Calculated properties

formula	space group	case	functional	remark	result
Cu3Au-type Ni₃Sn	-	for T = 300 K	r2SCAN	-	cubic anharmonicity of the forces at classical thermal amplitudes as a percentage of the harmonic term 16; 4ph percentage of the scattering rate of heat-carrying modes 11; coherence contribution to lattice thermal conductivity in percent 2
LiBeAs	P4/nmm	-	r2SCAN	-	frequency of the strongest IR mode 369 cm-1; highest infrared intensity among the vibrational modes 736 km/mol; IR intensity summed over all modes 1462 km/mol; highest infrared-active longitudinal optical mode frequency 570 cm-1
zirconium digermanide	Cmcm	-	r2SCAN	-	frequency-pressure slope of the highest phonon mode 4.0 cm-1/GPa; Grüneisen parameter of the highest-frequency mode 1.82; lowest Grüneisen parameter among modes from 50 cm-1 upward 1.3; B 115 GPa
Ba3CoNb2O9	P-3m1	-	r2SCAN+U and HSE06	-	frequency of the strongest IR mode 197 cm-1; highest infrared intensity among the vibrational modes 5715 km/mol; IR intensity summed over all modes 19301 km/mol; highest infrared-active longitudinal optical mode frequency 787 cm-1
CdZnSeS	R3m	-	r2SCAN	-	phonon cutoff frequency 303 cm-1; highest zone-center longitudinal optical phonon frequency 303 cm-1; mean phonon frequency 159 cm-1; Debye temperature from the mean phonon frequency 305 K; largest phonon DOS gap 10 cm-1; zero-point vibrational energy (ZPVE) 29.5 meV atom⁻¹
stannite copper iron tin sulfide	-	-	r2SCAN and PBEsol+U	-	maximum longitudinal piezoelectric modulus e 0.09 C/m2; largest longitudinal piezoelectric charge coefficient 1.0 pC/N; highest piezoelectric d constant for shear deformation 2.1 pC/N; hydrostatic d coefficient magnitude 0.0 pC/N; maximum longitudinal g coefficient 8.6 mV m/N; highest thickness coupling coefficient k_t² 0.0 %
cubic calcium metatantalate	-	n-type conduction	r2SCAN + SOC	-	maximum power factor per unit relaxation time (PF/τ) at 300 K 11 ×10¹⁰ W/(m K² s); maximum power factor per unit relaxation time (PF/τ) at 600 K 37 ×10¹⁰ W/(m K² s); maximum power factor per unit relaxation time (PF/τ) at 900 K 70 ×10¹⁰ W/(m K² s)
LaMg₂Sb₂	P3̄m1	-	r2SCAN	-	Drude plasma frequency 3.2 eV; rms Fermi velocity √⟨v_F²⟩ 0.54 ×10⁶ m/s; sum of the spin-up and spin-down DOS at the Fermi energy 0.40 per eV per atom; λ 0.44; transport electron-phonon coupling constant 0.55; phonon energy at 50% of the integrated transport EPC strength λtr 7.4 meV
LaGaF₆	Fm3̄m	p-type carriers	HSE06 + SOC	The holes are so heavy that they may hop rather than move in bands, which the calculation assumes	Seebeck coefficient S at T = 600 K and doping concentration 1e+18 cm⁻³ 912 μV/K; Seebeck coefficient S at T = 600 K and doping concentration 1e+19 cm⁻³ 714 μV/K; Seebeck coefficient S at T = 600 K and doping concentration 1e+20 cm⁻³ 516 μV/K; Seebeck coefficient S at T = 600 K and doping concentration 1e+21 cm⁻³ 318 μV/K
Ba₃Mn₂HfO₉	P6₃/mmc	for T = 300 K	r2SCAN+U	-	cutoff frequency for 50% of the phonon heat transport 58 cm-1; cutoff frequency for 90% of the phonon heat transport 231 cm-1
Ba₃Bi₂O₆	P1̄	-	r2SCAN	-	optical dielectric constant 4.01; ionic dielectric constant 14.7; n 2.00; Δn 0.069; electronic zero-frequency reflectivity R(0) 0.112; electronic part of the polarisability (αel) 27.6 Å³ per formula unit
Ba₂HfO₄	I4/mmm	for T = 300 K	r2SCAN	-	a-axis lattice thermal conductivity 5.0 W/(m·K); κL along b 5.0 W/(m·K); lattice thermal conductivity along [001] 3.5 W/(m·K)
Zr₃O	R32	for T = 600 K	r2SCAN	metallic, and in good metals electrons carry most of the heat; by r2SCAN, their part is 7.2 W/(m K) at 300 K; the lattice part leaves out scattering by electrons, so may be too high	κ_lat 5.6 W/(m·K); isotopically pure lattice thermal conductivity 5.8 W/(m·K); lattice thermal conductivity at a crystallite size of 100 nm 4.3 W/(m·K); thermal diffusivity due to phonons 2.5 mm²/s; constant-volume heat capacity 2.23 MJ/(m³ K); heat-capacity-weighted anharmonic phonon linewidth as a percentage of frequency 1.4
CaLaBiFeO₆	Pc	-	r2SCAN+U	-	average Ca vibrational frequency ωav 191 cm-1; average La vibrational frequency ωav 124 cm-1; average Bi vibrational frequency ωav 132 cm-1; average Fe vibrational frequency ωav 234 cm-1; average O vibrational frequency ωav 334 cm-1
MgTa₂N₄	Cmcm	-	r2SCAN + SOC	The undoped crystal's own electrons and holes change the coefficient by 10 μV/K or more up to 10¹⁸ per cm³ at 900 K, and the second set's often at heavier doping and lower temperature too. Those values hang on the gap, and on giving electrons and holes the same relaxation time. r2SCAN usually makes a gap too narrow. HSE06 gives these bands a gap of 1.29 eV	undoped a-axis Seebeck coefficient at 600 K -181 μV/K; undoped a-axis Seebeck coefficient at 900 K -242 μV/K; intrinsic Seebeck coefficient along the b axis at 600 K 208 μV/K; intrinsic Seebeck coefficient along the b axis at 900 K 72 μV/K; Seebeck coefficient Sc of the undoped material at 600 K 318 μV/K; Seebeck coefficient Sc of the undoped material at 900 K 249 μV/K
C₁₀H₁₄B₂CdCl₄N₂O₄	P1̄	n-type conduction	r2SCAN + SOC	The electrons are so heavy that they may hop rather than move in bands, which the calculation assumes	Seebeck coefficient S at T = 300 K and doping concentration 1e+18 cm⁻³ -635 μV/K; Seebeck coefficient S at T = 300 K and doping concentration 1e+19 cm⁻³ -437 μV/K; Seebeck coefficient S at T = 300 K and doping concentration 1e+20 cm⁻³ -240 μV/K; Seebeck coefficient S at T = 300 K and doping concentration 1e+21 cm⁻³ -69 μV/K